Relaxed structures from a DFT study of interstitial C near the interface of nitrided SiO2 on 4H-SiC(11-20)

They can include metastable forms and reference structures, such as a clean host or a free molecule. Learned potentials proposed many of the starting structures, and made any amorphous part.

A periodic cell (C69H4N12O60Si107, charge -2), relaxed in r2SCAN:
252
Lattice="10.6618 0 0 0 10.0772 0 0.2082 1.0451 27.3764" pbc="T T T"
Si 0.928 2.402 0.405
Si 2.691 0.089 0.632
C 2.809 1.988 0.566
Si 9.872 5.539 0.646
Si 8.007 0.388 0.747
C 0.903 4.977 0.666
Si 6.186 7.803 0.711
C 6.297 9.675 0.723
Si 6.281 2.842 0.781
Si 4.577 5.252 0.793
Si 0.894 7.8 0.788
N 7.866 2.136 0.892
N 6.213 4.594 0.9
N 4.617 7.012 0.906
N 9.896 7.302 0.885
N 1.049 9.563 0.915
C 0.069 2.091 2.12
Si 8.956 2.791 2.129
C 8.935 4.678 2.104
Si 0.088 0.213 2.204
Si 5.385 0.251 2.222
Si 3.588 2.713 2.195
C 3.61 4.609 2.243
Si 1.837 5.27 2.168
Si 7.17 5.268 2.201
C 1.872 7.156 2.245
C 7.186 7.166 2.162
Si 3.64 7.72 2.226
Si 8.944 7.846 2.207
C 3.649 9.61 2.166
C 8.951 9.725 2.191
C 5.367 2.131 2.251
Si 2.725 0.196 3.72
Si 8.076 0.269 3.748
C 2.707 2.093 3.729
C 8.086 2.165 3.741
Si 0.936 2.745 3.689
C 0.953 4.629 3.748
Si 9.844 5.276 3.689
Si 6.291 7.786 3.738
C 6.297 9.683 3.749
Si 6.291 2.764 3.758
C 6.297 4.653 3.774
Si 4.505 5.244 3.77
C 4.518 7.147 3.783
C 9.83 7.183 3.752
Si 0.963 7.781 3.761
C 0.945 9.669 3.774
Si 0.066 0.24 5.291
Si 5.399 0.232 5.278
C 0.064 2.13 5.272
C 5.393 2.125 5.294
Si 3.604 2.74 5.267
Si 8.959 2.766 5.278
C 3.611 4.624 5.303
C 8.957 4.652 5.27
Si 1.83 5.247 5.281
Si 7.18 5.274 5.288
C 1.841 7.149 5.303
C 7.179 7.17 5.284
Si 3.617 7.777 5.295
Si 8.955 7.793 5.283
C 3.621 9.669 5.28
C 8.951 9.685 5.29
C 2.725 2.122 6.828
C 8.06 2.133 6.829
Si 0.946 2.755 6.808
Si 6.282 2.754 6.821
C 0.949 4.638 6.84
C 6.284 4.642 6.834
Si 4.501 5.264 6.823
Si 9.841 5.269 6.812
C 4.508 7.161 6.84
C 9.838 7.167 6.83
Si 0.955 7.785 6.823
Si 6.284 7.789 6.813
C 0.953 9.677 6.841
C 6.284 9.678 6.824
Si 2.727 10.307 6.817
Si 8.063 10.316 6.818
Si 5.393 10.313 8.349
C 5.389 2.128 8.361
C 10.723 2.127 8.367
Si 3.611 2.752 8.362
Si 8.947 2.754 8.361
C 3.614 4.639 8.372
C 8.948 4.641 8.365
Si 1.834 5.269 8.358
Si 7.173 5.27 8.36
C 1.842 7.165 8.366
C 7.174 7.166 8.355
Si 3.617 7.789 8.364
Si 8.95 7.79 8.354
C 3.616 9.679 8.37
C 8.95 9.68 8.368
Si 0.065 10.312 8.372
C 2.719 2.127 9.919
C 8.051 2.13 9.916
Si 0.941 2.749 9.903
Si 6.272 2.758 9.888
C 0.948 4.636 9.91
C 6.279 4.644 9.906
Si 4.503 5.27 9.897
Si 9.832 5.267 9.895
C 4.513 7.169 9.913
C 9.843 7.164 9.896
Si 0.96 7.786 9.892
Si 6.291 7.793 9.883
C 0.953 9.676 9.933
C 6.284 9.681 9.888
Si 2.73 10.309 9.908
Si 8.062 10.313 9.897
C 5.389 2.141 11.43
C 10.711 2.123 11.448
C 3.625 4.652 11.445
Si 1.838 5.258 11.432
Si 7.158 5.279 11.435
C 1.852 7.167 11.424
C 7.181 7.176 11.423
Si 3.633 7.792 11.448
Si 8.968 7.793 11.421
C 8.946 9.685 11.448
Si 5.403 10.318 11.41
Si 8.928 2.742 11.46
Si 3.598 2.761 11.451
C 8.931 4.635 11.453
C 3.616 9.689 11.463
Si 10.723 10.305 11.473
C 2.67 2.138 13.045
C 8.024 2.12 13.047
Si 0.893 2.719 13.009
Si 6.256 2.766 12.979
C 0.936 4.621 12.988
C 6.272 4.656 13.025
Si 4.485 5.284 12.997
Si 9.849 5.275 12.956
C 4.557 7.166 13.023
C 9.892 7.164 12.962
Si 0.999 7.783 12.972
Si 6.323 7.792 12.974
C 6.298 9.687 12.957
Si 2.709 10.332 13.004
Si 8.075 10.294 13.007
C 0.955 9.671 13.085
N 10.581 2 14.335
N 5.229 2.139 14.265
N 3.498 4.623 14.323
N 2.015 7.104 14.251
N 7.326 7.135 14.283
Si 1.886 5.367 14.41
Si 8.941 7.812 14.433
N 9.011 9.574 14.354
Si 5.349 10.453 14.364
Si 8.996 2.761 14.534
Si 3.645 2.869 14.463
Si 7.246 5.375 14.464
Si 3.591 7.818 14.478
C 3.654 9.683 14.486
C 9.002 4.665 14.552
Si 10.599 10.325 14.559
H 3.145 10.041 15.391
O 6.343 10.112 15.585
O 0.925 5.156 15.739
H 8.422 2.271 15.809
O 6.468 4.935 15.821
O 9.646 7.11 15.753
Si 9.983 5.498 15.912
O 4.181 7.322 15.916
O 3.145 2.518 15.999
O 0.433 9.897 16.088
O 4.149 4.686 17.131
Si 5.733 5.05 17.231
Si 6.39 10.022 17.162
Si 3.325 3.325 17.407
O 9.542 5.057 17.41
Si 4.63 7.596 17.438
O 5.145 9.114 17.639
O 7.784 9.367 17.582
Si 0.52 9.983 17.715
O 6.391 1.417 17.776
O 5.827 6.562 17.785
O 0.379 1.456 18.125
O 1.887 3.59 18.067
O 6.392 3.999 18.261
O 1.945 9.444 18.26
O 4.202 2.51 18.512
O 3.411 7.343 18.47
O 10.074 9.16 18.585
Si 5.809 2.565 18.722
Si 0.94 2.674 19.01
Si 9.867 5.033 18.99
Si 8.516 9.294 19.013
O 0.417 6.063 19.325
Si 2.726 8.52 19.342
O 10.319 3.55 19.449
O 7.859 8.024 19.76
O 8.6 5.499 19.894
O 3.926 9.334 20.047
O 8.247 10.59 19.958
O 6.282 2.323 20.229
O 1.826 2.173 20.256
O 1.755 7.932 20.498
Si 0.623 6.815 20.754
Si 8.395 6.873 20.752
Si 7.185 1.205 20.982
O 9.854 7.435 21.215
Si 4.533 9.78 21.475
O 6.124 10.14 21.457
Si 2.348 1.861 21.744
O 3.735 1.05 21.83
O 0.982 5.753 21.917
O 7.397 6.635 21.982
O 8.034 1.976 22.124
O 1.153 1.002 22.432
O 4.235 8.574 22.5
O 2.678 3.198 22.591
O 9.645 4.143 22.639
O 6.964 4.226 22.9
Si 8.297 3.299 23.047
Si 10.809 5.17 23.196
Si 6.779 5.804 23.252
O 5.241 6.31 23.492
Si 4.856 7.873 23.823
O 10.14 6.355 24.031
O 6.275 8.581 24.041
Si 1.014 10.864 24.038
Si 2.351 3.414 24.176
O 1.214 4.534 24.195
O 10.124 10.786 24.413
O 1.898 9.598 24.462
O 8.554 2.82 24.574
O 7.62 6.017 24.609
O 1.71 2.053 24.749
O 8.788 8.323 24.855
O 7.508 10.578 24.921
O 3.637 3.741 25.071
Si 9 6.735 25.099
O 3.909 8.163 25.1
Si 7.356 8.994 25.145
Si 8.858 1.35 25.184
Si 2.793 9.165 25.75
Si 4.045 3.938 26.636
O 9.237 6.376 26.625
O 6.89 8.455 26.586
O 3.409 10.433 26.604
O 1.78 8.426 26.738
O 9.1 1.239 26.762
H 0.563 2.49 26.837
O 5.625 3.461 26.817
O 4.115 5.566 26.864
N 0.849 4.959 27.192
H 5.966 11.086 27.216

A periodic cell (C69H4N12O60Si107, charge -1, net moment 1 μB), relaxed in r2SCAN:
252
Lattice="10.6618 0 0 0 10.0772 0 0.2082 1.0451 27.3764" pbc="T T T"
Si 0.952 2.391 0.404
Si 2.703 0.084 0.627
C 2.825 1.981 0.563
Si 9.833 5.564 0.64
Si 8.01 0.398 0.74
C 0.859 4.945 0.683
Si 6.19 7.813 0.708
C 6.299 9.686 0.72
Si 6.285 2.85 0.776
Si 4.588 5.258 0.791
Si 0.897 7.824 0.796
N 7.871 2.149 0.894
N 6.22 4.601 0.906
N 4.623 7.016 0.911
N 9.901 7.311 0.891
N 1.051 9.573 0.913
C 0.072 2.096 2.11
Si 8.957 2.797 2.129
C 8.934 4.693 2.115
Si 0.088 0.219 2.201
Si 5.388 0.257 2.22
C 5.371 2.138 2.249
Si 3.594 2.712 2.188
C 3.61 4.613 2.24
Si 1.848 5.276 2.179
Si 7.167 5.282 2.207
C 1.874 7.16 2.245
C 7.188 7.177 2.165
Si 3.647 7.726 2.226
Si 8.943 7.858 2.212
C 3.652 9.614 2.167
C 8.952 9.735 2.189
Si 2.727 0.202 3.719
Si 8.077 0.276 3.747
C 2.709 2.1 3.726
C 8.088 2.173 3.739
Si 0.935 2.748 3.682
C 0.942 4.637 3.74
Si 9.833 5.288 3.702
Si 6.293 7.795 3.74
C 6.299 9.691 3.749
Si 6.292 2.77 3.758
C 6.295 4.659 3.775
Si 4.506 5.252 3.77
C 4.52 7.153 3.784
C 9.83 7.193 3.756
Si 0.963 7.79 3.763
C 0.946 9.677 3.771
Si 0.068 0.244 5.29
Si 5.401 0.237 5.278
C 0.065 2.136 5.267
C 5.394 2.132 5.291
Si 3.608 2.742 5.267
Si 8.956 2.771 5.277
C 3.608 4.63 5.301
C 8.954 4.658 5.274
Si 1.828 5.26 5.275
Si 7.178 5.282 5.291
C 1.844 7.159 5.302
C 7.181 7.177 5.286
Si 3.622 7.785 5.295
Si 8.956 7.803 5.288
C 3.622 9.676 5.279
C 8.952 9.694 5.29
C 2.725 2.128 6.824
C 8.059 2.139 6.827
Si 0.948 2.756 6.807
Si 6.28 2.76 6.82
C 0.949 4.642 6.83
C 6.282 4.648 6.833
Si 4.501 5.27 6.825
Si 9.839 5.279 6.812
C 4.51 7.167 6.839
C 9.841 7.175 6.831
Si 0.956 7.793 6.824
Si 6.286 7.797 6.815
C 0.954 9.683 6.839
C 6.285 9.685 6.824
Si 2.729 10.312 6.817
Si 8.062 10.322 6.82
C 5.388 2.135 8.359
C 10.721 2.131 8.36
Si 3.61 2.756 8.361
Si 8.945 2.758 8.363
C 3.613 4.644 8.369
C 8.946 4.646 8.362
Si 1.836 5.274 8.357
Si 7.171 5.279 8.36
C 1.845 7.17 8.364
C 7.177 7.173 8.356
Si 3.62 7.795 8.367
Si 8.953 7.796 8.357
C 3.617 9.685 8.368
C 8.95 9.686 8.367
Si 0.065 10.315 8.372
Si 5.394 10.318 8.351
C 2.718 2.132 9.916
C 8.049 2.135 9.913
Si 0.938 2.751 9.9
Si 6.272 2.761 9.89
C 0.945 4.641 9.902
C 6.279 4.65 9.904
Si 4.504 5.278 9.897
Si 9.83 5.273 9.898
C 4.516 7.175 9.912
C 9.845 7.169 9.896
Si 0.962 7.792 9.893
Si 6.292 7.798 9.886
C 0.953 9.682 9.93
C 6.284 9.687 9.887
Si 2.729 10.313 9.909
Si 8.062 10.317 9.899
C 5.387 2.146 11.427
C 10.709 2.127 11.444
C 8.929 4.639 11.45
C 3.624 4.655 11.44
Si 1.838 5.265 11.429
Si 7.156 5.284 11.438
C 1.855 7.172 11.421
C 7.183 7.181 11.422
Si 3.636 7.797 11.45
Si 8.971 7.797 11.426
C 8.945 9.69 11.447
Si 5.404 10.321 11.413
Si 8.925 2.745 11.46
Si 3.597 2.763 11.454
C 3.616 9.694 11.461
Si 10.723 10.307 11.475
C 2.67 2.142 13.041
C 8.023 2.124 13.044
Si 0.894 2.72 13.01
Si 6.254 2.769 12.98
C 0.935 4.624 12.98
C 6.27 4.659 13.022
Si 4.485 5.288 12.998
Si 9.848 5.281 12.958
C 4.558 7.17 13.021
C 9.893 7.169 12.962
Si 1 7.787 12.974
Si 6.324 7.795 12.976
C 6.297 9.691 12.955
Si 2.709 10.335 13.006
Si 8.074 10.297 13.01
C 0.955 9.675 13.082
N 2.017 7.105 14.245
N 10.579 2.003 14.328
N 5.227 2.141 14.261
N 3.495 4.624 14.316
N 7.327 7.137 14.281
Si 1.885 5.369 14.411
Si 8.94 7.816 14.438
N 9.012 9.578 14.352
Si 5.349 10.454 14.369
Si 8.995 2.764 14.538
Si 3.644 2.871 14.468
C 9.001 4.667 14.549
Si 7.244 5.378 14.468
Si 3.593 7.819 14.481
C 3.652 9.685 14.485
Si 10.601 10.327 14.563
H 3.144 10.041 15.391
O 6.345 10.111 15.583
O 0.922 5.154 15.732
H 8.416 2.27 15.808
O 6.465 4.93 15.817
O 9.647 7.11 15.752
Si 9.982 5.498 15.917
O 4.182 7.318 15.913
O 3.141 2.518 15.996
O 0.438 9.894 16.082
O 4.148 4.679 17.125
Si 5.732 5.044 17.233
Si 6.39 10.015 17.163
Si 3.323 3.321 17.411
O 9.54 5.053 17.409
Si 4.63 7.59 17.438
O 5.141 9.11 17.632
O 7.782 9.356 17.579
Si 0.524 9.973 17.715
O 6.392 1.413 17.771
O 5.83 6.557 17.779
O 0.383 1.447 18.117
O 1.885 3.584 18.07
O 6.393 3.992 18.259
O 1.947 9.431 18.259
O 4.202 2.503 18.51
O 3.41 7.33 18.465
O 10.074 9.15 18.577
Si 5.81 2.558 18.722
Si 0.935 2.664 19.009
Si 9.861 5.021 18.992
Si 8.518 9.285 19.01
O 0.416 6.043 19.332
Si 2.725 8.504 19.343
O 10.309 3.534 19.442
O 7.864 8.015 19.759
O 8.593 5.487 19.893
O 3.927 9.314 20.048
O 8.249 10.582 19.953
O 6.281 2.311 20.228
O 1.815 2.162 20.259
O 1.754 7.915 20.498
Si 8.393 6.862 20.75
Si 0.624 6.797 20.759
Si 7.186 1.193 20.978
O 9.854 7.414 21.223
Si 4.536 9.771 21.471
O 6.127 10.124 21.455
Si 2.351 1.847 21.74
O 3.744 1.047 21.818
O 0.988 5.74 21.928
O 7.393 6.629 21.981
O 8.031 1.963 22.124
O 1.17 0.979 22.442
O 4.228 8.577 22.511
O 2.677 3.186 22.59
O 9.633 4.14 22.632
O 6.952 4.216 22.896
Si 8.287 3.292 23.038
Si 10.804 5.152 23.195
Si 6.772 5.794 23.244
O 5.236 6.303 23.492
Si 4.851 7.865 23.823
O 10.148 6.336 24.044
Si 1.021 10.847 24.045
O 6.268 8.573 24.055
Si 2.349 3.395 24.171
O 1.188 4.491 24.204
O 10.129 10.793 24.418
O 1.867 9.564 24.495
O 8.546 2.82 24.57
O 7.613 6.006 24.605
O 1.743 2.022 24.76
O 8.79 8.311 24.861
O 7.512 10.571 24.931
O 3.627 3.751 25.072
Si 8.992 6.722 25.088
O 3.904 8.141 25.109
Si 7.358 8.987 25.144
Si 8.858 1.353 25.178
Si 2.788 9.134 25.76
Si 4.053 3.944 26.626
O 9.227 6.36 26.623
O 6.902 8.453 26.594
O 3.405 10.407 26.613
O 9.105 1.254 26.761
H 0.567 2.494 26.837
O 5.633 3.473 26.813
O 1.796 8.385 26.776
O 4.111 5.571 26.873
N 0.889 4.957 27.195
H 5.97 11.094 27.211

A periodic cell (C69H4N12O60Si107, charge -1, net moment 1 μB), relaxed in r2SCAN:
252
Lattice="10.6618 0 0 0 10.0772 0 0.2082 1.0451 27.3764" pbc="T T T"
C 0.369 4.382 0.071
C 2.786 2.029 0.534
Si 0.919 2.686 0.495
Si 9.651 5.432 0.5
Si 2.659 0.113 0.589
Si 8.009 0.391 0.725
Si 6.191 7.82 0.698
C 6.297 9.689 0.721
Si 6.287 2.845 0.78
Si 4.608 5.264 0.82
Si 0.921 7.78 0.812
N 7.875 2.141 0.899
N 6.23 4.591 0.931
N 4.633 7.023 0.92
N 9.97 7.139 0.891
N 1.025 9.541 0.883
N 1.424 4.439 0.963
C 0.056 2.105 2.136
Si 8.951 2.78 2.15
C 8.931 4.676 2.131
C 7.205 7.167 2.148
C 3.637 9.634 2.144
Si 0.088 0.226 2.17
Si 5.382 0.262 2.212
Si 3.591 2.732 2.183
Si 7.172 5.274 2.229
Si 3.664 7.742 2.228
Si 8.978 7.801 2.184
C 8.967 9.696 2.153
C 5.369 2.138 2.251
C 3.687 4.633 2.308
Si 1.949 5.27 2.307
C 1.898 7.145 2.266
Si 2.729 0.212 3.708
Si 8.086 0.255 3.729
C 2.711 2.111 3.726
C 8.087 2.154 3.746
Si 0.936 2.749 3.693
Si 9.845 5.288 3.703
Si 6.312 7.799 3.735
C 6.303 9.69 3.74
Si 6.295 2.762 3.762
C 0.954 4.643 3.78
C 6.324 4.654 3.801
Si 4.554 5.264 3.809
C 4.541 7.167 3.792
C 9.845 7.188 3.753
Si 0.975 7.794 3.771
C 0.95 9.681 3.755
Si 0.076 0.244 5.283
Si 5.408 0.238 5.274
C 0.071 2.135 5.277
C 5.397 2.132 5.295
Si 3.613 2.749 5.269
Si 8.962 2.764 5.28
C 3.622 4.638 5.321
C 8.972 4.653 5.279
Si 1.841 5.269 5.306
Si 7.202 5.28 5.305
C 1.857 7.167 5.311
C 7.195 7.177 5.285
Si 3.636 7.795 5.3
Si 8.968 7.801 5.285
C 3.627 9.684 5.274
C 8.96 9.69 5.281
C 2.731 2.132 6.827
C 8.064 2.139 6.83
Si 0.954 2.756 6.814
Si 6.286 2.761 6.822
C 0.96 4.643 6.848
C 6.294 4.65 6.843
Si 4.513 5.274 6.84
Si 9.851 5.278 6.818
C 4.52 7.172 6.845
C 9.852 7.174 6.831
Si 0.965 7.798 6.83
Si 6.296 7.799 6.815
C 0.96 9.686 6.836
C 6.291 9.687 6.82
Si 2.735 10.316 6.814
Si 8.069 10.322 6.814
Si 5.4 10.321 8.348
C 0.064 2.133 8.365
C 5.394 2.137 8.361
Si 3.617 2.759 8.364
Si 8.95 2.759 8.365
C 3.622 4.647 8.38
C 8.954 4.648 8.366
Si 1.845 5.277 8.37
Si 7.18 5.281 8.367
C 1.853 7.173 8.369
C 7.185 7.175 8.357
Si 3.629 7.799 8.371
Si 8.961 7.798 8.356
C 3.622 9.689 8.367
C 8.956 9.687 8.363
Si 0.07 10.318 8.37
C 2.722 2.135 9.918
C 8.054 2.137 9.914
Si 0.942 2.754 9.903
Si 6.277 2.764 9.891
C 0.951 4.643 9.909
C 6.286 4.652 9.909
Si 4.511 5.281 9.905
Si 9.836 5.275 9.902
C 4.522 7.179 9.917
C 9.851 7.171 9.897
Si 0.968 7.795 9.895
Si 6.299 7.801 9.887
C 0.957 9.685 9.928
C 6.289 9.689 9.884
Si 2.733 10.317 9.908
Si 8.067 10.32 9.896
C 5.391 2.149 11.428
C 10.712 2.13 11.445
C 3.629 4.659 11.445
Si 1.843 5.268 11.434
Si 7.161 5.287 11.441
C 1.86 7.175 11.424
C 7.187 7.183 11.424
Si 8.974 7.8 11.426
C 8.948 9.693 11.444
Si 5.407 10.324 11.409
Si 8.928 2.747 11.461
Si 3.601 2.766 11.456
C 8.934 4.642 11.453
Si 3.64 7.8 11.454
C 3.619 9.697 11.46
Si 10.725 10.31 11.472
C 2.671 2.146 13.041
C 8.025 2.128 13.045
Si 0.897 2.723 13.01
Si 6.256 2.772 12.982
C 0.938 4.627 12.983
C 6.274 4.662 13.023
Si 4.49 5.291 13.002
Si 9.851 5.284 12.96
C 4.561 7.174 13.03
C 9.896 7.172 12.962
Si 1.003 7.79 12.974
Si 6.327 7.799 12.978
C 6.298 9.694 12.951
Si 2.709 10.339 13.002
Si 8.074 10.3 13.006
C 0.955 9.678 13.077
N 2.018 7.108 14.245
N 10.58 2.006 14.328
N 5.227 2.143 14.262
N 3.499 4.628 14.319
N 7.33 7.14 14.282
N 9.011 9.581 14.347
Si 1.889 5.373 14.412
Si 8.943 7.819 14.437
Si 5.344 10.456 14.361
Si 8.997 2.766 14.539
Si 3.644 2.874 14.469
Si 7.245 5.381 14.47
Si 3.591 7.826 14.49
C 3.648 9.69 14.481
C 9.003 4.67 14.552
Si 10.6 10.33 14.555
H 3.143 10.051 15.387
O 6.328 10.091 15.577
O 0.927 5.158 15.733
H 8.419 2.272 15.808
O 6.457 4.932 15.812
O 9.651 7.115 15.75
Si 9.988 5.504 15.916
O 4.161 7.339 15.935
O 3.132 2.525 15.996
O 0.434 9.889 16.071
O 4.135 4.686 17.125
Si 5.721 5.048 17.228
Si 6.383 10.022 17.156
Si 3.308 3.328 17.411
O 9.555 5.064 17.41
Si 4.627 7.596 17.459
O 7.793 9.391 17.553
O 6.372 1.427 17.743
O 5.151 9.111 17.659
Si 0.521 9.957 17.701
O 5.829 6.559 17.774
O 0.405 1.429 18.114
O 1.871 3.585 18.077
O 1.932 9.381 18.231
O 6.38 3.996 18.254
O 4.186 2.509 18.511
O 3.429 7.322 18.509
O 10.069 9.144 18.568
Si 5.795 2.561 18.709
Si 0.925 2.655 19.011
Si 9.851 5.001 18.996
Si 8.513 9.289 18.988
O 10.275 3.502 19.424
O 0.412 5.996 19.391
Si 2.696 8.492 19.354
O 7.851 8.005 19.7
O 8.566 5.47 19.866
O 3.861 9.365 20.044
O 8.241 10.571 19.95
O 6.273 2.304 20.21
O 1.783 2.173 20.282
O 1.719 7.904 20.508
Si 8.351 6.853 20.703
Si 0.59 6.788 20.801
Si 7.169 1.185 20.963
O 9.8 7.395 21.224
O 6.105 10.116 21.427
Si 4.502 9.816 21.453
O 3.769 1.125 21.801
Si 2.34 1.865 21.757
O 7.296 6.632 21.888
O 0.944 5.78 22.019
O 8.003 1.963 22.114
O 1.21 0.938 22.466
O 4.142 8.638 22.493
O 2.617 3.209 22.616
O 9.569 4.165 22.628
O 6.872 4.212 22.809
Si 8.218 3.31 23.012
Si 6.658 5.793 23.133
Si 10.737 5.146 23.25
O 5.131 6.326 23.38
Si 4.772 7.88 23.774
O 6.182 8.594 24.022
O 10.064 6.285 24.149
Si 0.989 10.841 24.068
Si 2.307 3.39 24.204
O 1.103 4.446 24.261
O 10.076 10.868 24.36
O 7.474 6.017 24.499
O 8.455 2.861 24.556
O 1.729 9.52 24.586
O 1.753 1.992 24.785
O 8.695 8.317 24.782
O 7.458 10.602 24.877
Si 8.8 1.389 25.142
O 3.589 3.796 25.081
Si 8.816 6.726 25.051
O 3.835 8.12 25.07
Si 7.281 9.023 25.096
Si 2.741 9.093 25.781
Si 4.058 3.961 26.633
O 8.829 6.4 26.616
O 6.848 8.503 26.556
O 3.365 10.382 26.602
O 9.066 1.254 26.72
O 5.636 3.472 26.811
O 1.85 8.269 26.839
H 0.567 2.734 26.908
O 4.154 5.587 26.886
H 5.965 11.092 27.211
